Computed values

m-HfO2(-111) with surface chlorine in both bridging (6.9 nm⁻²) and terminal (2.3 nm⁻²) positions, tricarbonyl(2,3-dimethylbutadiene)ruthenium adsorbed, cell footprint 1.31 nm², gas pressure set to 10 Pa by transition-state theory on rev-vdW-DF2//r²SCAN+rVV10 (remark: not checked against measurements; includes the strain of a crowded layer) => log10 θeq of the intact molecule at 250 °C, neglecting reactions -10.0
native-oxide model for ruthenium consisting of a disordered RuO2 layer on Ru(0001) with 3.8 OH per square nanometre, reaction O-H* + CoCp2 → O-Co(C5H5)* + CpH (CoCp2 = bis(cyclopentadienyl)cobalt), slab cell with a surface area of 1.57 nm² by RPBE//r²SCAN+rVV10 (remark: r2SCAN+rVV10 missed its lab check on barriers; crowded by its periodic images; its electronic state is in doubt; one patch of a glass that a learned potential made; the adsorbed molecule is an ion) => reaction barrier from the adsorbed state 2.38 eV
bare CoSi2(111) with the surface stacking sequence Si/Co/Si, MoCl5 adsorbed on a full inhibitor layer of (dimethylamino)trimethylsilane (bound by SiMe3(NMe2) → SiC5H14N* + H*; 2.7 per nm²), less one molecule per cell,, slab cell with a surface area of 1.10 nm² by transition-state theory on optB88-vdW//r²SCAN+rVV10 (remark: not checked against measurements; the adsorbed precursor is ionized, so this holds only at about one per cell; with estimated vibrations) => Arrhenius E_des for intact molecular desorption at 400 °C 1.42 eV, common logarithm of k_des in s⁻¹ for the molecularly adsorbed species leaving intact at 250 °C 3.1, common logarithm of k_des in s⁻¹ for the molecularly adsorbed species leaving intact at 400 °C 6.2, common logarithm of k_des in s⁻¹ for the molecularly adsorbed species leaving intact at 550 °C 8.1
bare cubic TaN(100), distorted, MoCl5 adsorbed on a full inhibitor layer of (dimethylamino)trimethylsilane (bound by SiMe3(NMe2) → SiC5H14N* + ½ H2; 1.9 per nm²), cell footprint 1.54 nm², gas pressure set to 10 Pa by transition-state theory on r²SCAN+rVV10 (remark: not checked against measurements; its electronic state is in doubt; the ideal slab's distortion is peculiar to this cell; with estimated vibrations) => log10 θeq of the intact molecule at 400 °C, neglecting reactions 0.0
OH-covered Cu2O(100) (5.6 bridging OH per nm²), a model for native Cu oxide, reaction O-H* + MoO2(acac)2 → O-MoO(OH)(acac)2* (MoO2(acac)2 = bis(acetylacetonato)dioxomolybdenum), slab cell with a surface area of 1.43 nm² by HSE06-D3(BJ)//r²SCAN+rVV10 (remark: not checked against measurements) => reaction energy from the separated reactants to the adsorbed products, with the surface annealed -1.37 eV
amorphous SiO2 with 4.1×10¹⁴ OH/cm², reaction O-[C3H9Si]* + SiH2I2 → O-SiH2I* + [C3H9Si]I at a full inhibitor layer of (dimethylamino)trimethylsilane (bound by SiMe3(NMe2) + H* → SiC3H9* + C2H7N; 2.8 per nm²), slab cell with a surface area of 1.45 nm² by optB88-vdW//r²SCAN+rVV10 (remark: not checked against measurements; one patch of a glass that a learned potential made; the slab has a lower form) => ΔETS (vs. separated reactants) 1.66 eV, reaction barrier from the adsorbed state 2.23 eV, ΔE, separated reactants → adsorbed products -0.15 eV, ΔE, separated reactants → separated products 0.29 eV
bare TiN(100), reaction MoCl5 → MoCl4* + Cl* at a full inhibitor layer of butanoic acid (bound by nPrCOOH → C4H7O2* + ½ H2; 5.6 per nm²), 1.78 nm² cell by optB88-vdW//r²SCAN+rVV10 (remark: not checked against measurements; an unconfirmed saddle) => ΔETS (vs. separated reactants) 0.67 eV, change in transition-state energy on inhibition, inhibited minus uninhibited, most favourable site on each surface 5.73 eV
hydroxylated m-ZrO2(-111) surface (4.5 bridging OH/nm²), reaction Ru(acac)2(CO)2 → Ru(acac)(CO)2* + acac* (Ru(acac)2(CO)2 = bis(acetylacetonato)dicarbonylruthenium), cell footprint 1.33 nm², gas pressure set to 10 Pa by transition-state theory on optB88-vdW//r²SCAN+rVV10 (remark: r2SCAN+rVV10 missed its lab check on sticking probabilities; a higher saddle may lie on the way; crowded by its periodic images; includes a rearrangement of the surface; the adsorbed molecule has a nearly broken bond) => Arrhenius activation energy of the surface reaction starting from the adsorbed state at 250 °C 1.39 eV, log10 of the first-order rate constant for reaction of the adsorbed species, in s⁻¹, at 250 °C 0.7, lg(rf / s⁻¹) per site, reverse reaction excluded, T = 250 °C 0.7
clean Rh(111), reaction RuO4 → RuO3* + O*, cell footprint 0.99 nm², gas pressure set to 10 Pa by transition-state theory on rev-vdW-DF2//r²SCAN+rVV10 (remark: this method missed its lab check on sticking probabilities; a higher saddle may lie on the way; a lower path may exist; its electronic state is in doubt; r2SCAN+rVV10's magnetism here may be an artefact) => log10 of the back-reaction rate constant in s⁻¹ at 250 °C 4.6, decadic logarithm of the reaction probability per incident molecule at 250 °C 0.0
clean W(110), WOCl4 adsorbed on a full inhibitor layer of aniline (bound by aniline → C6H6N* + ½ H2; 2.7 per nm²), less one molecule per cell,, slab cell with a surface area of 1.48 nm² by transition-state theory on optB88-vdW//r²SCAN+rVV10 (remark: not checked against measurements; with estimated vibrations) => Arrhenius E_des for intact molecular desorption at 400 °C 4.35 eV, common logarithm of k_des in s⁻¹ for the molecularly adsorbed species leaving intact at 250 °C -24.2, common logarithm of k_des in s⁻¹ for the molecularly adsorbed species leaving intact at 400 °C -14.9, common logarithm of k_des in s⁻¹ for the molecularly adsorbed species leaving intact at 550 °C -8.9
amorphous MoO3 with 4.1 OH per nm² (a model of molybdenum's native oxide), carrying the product of O-H* + Ru(dmpd)2 → O-Ru(dmpd)* + Hdmpd, H2 adsorbed, slab cell with a surface area of 1.46 nm² by transition-state theory on optB88-vdW//r²SCAN+rVV10 (remark: not checked against measurements; one patch of a glass that a learned potential made; the precursor's own reaction is doubtful) => common logarithm of k_des in s⁻¹ for the molecularly adsorbed species leaving intact at 150 °C 12.7, common logarithm of k_des in s⁻¹ for the molecularly adsorbed species leaving intact at 250 °C 12.9, common logarithm of k_des in s⁻¹ for the molecularly adsorbed species leaving intact at 350 °C 13.0, common logarithm of k_des in s⁻¹ for the molecularly adsorbed species leaving intact at 450 °C 13.0
bare Ru(0001), HfCl4 adsorbed on a full inhibitor layer of p-toluidine (bound by toluidine → C7H8N* + ½ H2; 1.9 per nm²), 1.57 nm² cell by transition-state theory on rev-vdW-DF2//r²SCAN+rVV10 (remark: not checked against measurements; with estimated vibrations) => Arrhenius E_des for intact molecular desorption at 250 °C 0.81 eV, common logarithm of k_des in s⁻¹ for the molecularly adsorbed species leaving intact at 150 °C 7.9, common logarithm of k_des in s⁻¹ for the molecularly adsorbed species leaving intact at 250 °C 9.8, common logarithm of k_des in s⁻¹ for the molecularly adsorbed species leaving intact at 350 °C 11.0